H-terminated Si(001)-(2×1), band of the bend of H bonded to Ge and Si (the higher in wavenumber of 2 such; one mode per cell) at the reacting site after the step H* + H* → H2(g) (with both atoms from the first of two neighbouring top atoms that aren't dimerised (SiH-H and GeH-H); each site atom also has an outer H), supercell cross-section 2.4 nm² | r2SCAN+rVV10 (remark: not checked against measurements; this method's intensities are noisy on Si and Ge, and weak ones by twofold or more; the product may have lower forms) | infrared intensity (per cell, field normal to the surface): 0.8 km/mol